We ran DFT-PBEsol on InSrClBr₂ (#11) (+2.4% biaxial strain in the (001) plane) and found that its static ε_r is 12.5.
We ran rigid-ion Morse (force field) on MgSr₅O₆ (#12) and found that its Voigt–Reuss–Hill shear modulus is 43.57 GPa, its polycrystalline Young's modulus (Hill) is 110.7 GPa, its Poisson's ratio (Voigt–Reuss–Hill average) is 0.271, its aggregate compressional wave velocity V_P is 5.320 km/s, its polycrystalline transverse sound velocity is 2.983 km/s and its Debye temperature from elastic constants is 394.1 K.
We ran MS1 on Rb3KH4 (Pm-3m) and found that its harmonic mean of the directional hole effective masses is 1.067 mₑ.
When In₃Cd₃P₃Se₂S (#8) (at 1.5 GPa) is calculated with hybrid DFT (HSE06), the mean atomic volume is 26.0 Å³ per atom.
We ran PET-OMAD-S (machine-learned potential) on Al₂YSc₃N₆ (#164) and found that its lowest zone-center optical phonon frequency (negative if imaginary) is 92.88 cm^-1, its orientation-averaged phonon thermal conductivity at 300 K is 11.42 W/(m·K), its κ_lat ⊥ c at 300 K is 12.06 W/(m·K), its κ_L,c(300 K) is 10.14 W/(m·K) and its lattice thermal conductivity (κ_xx + κ_yy + κ_zz)/3 at 300 K with one isotope per element is 11.42 W/(m·K).
We ran DFT (r2SCAN) on Pt₂B (#123) and found that its formation energy per atom is -0.11 eV atom⁻¹.
When Pt₂TiS₂Se₄ (#156) is calculated with r2SCAN+rVV10, the density of states within about 0.2 eV of the Fermi energy is 0.205 states/eV per atom.
We ran PET-OMAD-S (machine-learned potential) on SrKSb (#194) and found that its formation energy per atom is -0.80 eV atom⁻¹.
We ran hybrid DFT (HSE06) on K2N3Br (P4/mbm) and found that its mean atomic volume is 22.2 Å³ per atom.
When AgYBaS₂Te (#63) is calculated with PET-MAD-S 1.6 (machine-learned potential), the frequency of the highest optical mode at Γ in the computed cell is 258.1 cm^-1.
We ran TASK on Zn₂BaO₃ (#71) and found that its calculated electronic band gap is 2.90 eV.
When chalcopyrite-type ZnSiP₂ (+1% biaxial strain in the (001) plane) is calculated with MACE-MPA-0+D3(BJ) (machine-learned potential), the mean atomic volume is 19.1 Å³ per atom.
We ran HISS on MgGeBi2 (I-42d) and found that its mean atomic volume is 33.7 Å³ per atom.
When Sr₆As₃ICl₂ (#12) is calculated with DFT-PBEsol, the formation energy per atom is -1.64 eV atom⁻¹.
When Mg4SSe3 (Pm-3m) (-1.5% uniaxial strain along [001]) is calculated with DFT-PBEsol, the static ε_r is 19.2.
We ran r2SCAN0 on PbMgC₄N₄S₄ (#82) and found that its calculated electronic band gap is 3.88 eV.
We ran PET-OMat-S (machine-learned potential) on BaSrAsCl (#160) and found that its mean atomic volume is 34.9 Å³ per atom.
When KH3N3C3O3Cl (R3m) is calculated with hybrid DFT (HSE06), the calculated minimum direct band gap is 6.260 eV.
When SnPbSeTe (#10) is calculated with optB88-vdW, the formation energy per atom is -0.45 eV atom⁻¹.
We ran DFT-PBEsol on LiCsCl₂ (#129) and found that its lowest zone-center optical phonon frequency (negative if imaginary) is 33.13 cm^-1.
When ZnTeO₄ (#13) (at 12 GPa) is calculated with hybrid DFT (HSE06), the lattice constant a is 4.593 Å, the b-axis length is 5.516 Å, the c lattice constant is 4.944 Å, the density is 6.824 g/cm³, the mean nearest-neighbor separation is 1.887 Å and the shortest center-to-vertex distance in the Zn coordination polyhedron is 1.985 Å.
When Al₃Ti (#139) (on the lattice of CrAl3) is calculated with PBEsol+SOC, the density of states within about 0.4 eV of the Fermi energy is 0.520 states/eV per atom.
We ran DFT-PBEsol on YKSeTe (#160) and found that its mean atomic volume is 31.0 Å³ per atom.
When Ca₂NBr (#166) is calculated with PET-OMAD-S (machine-learned potential), the bulk modulus K is 58 GPa.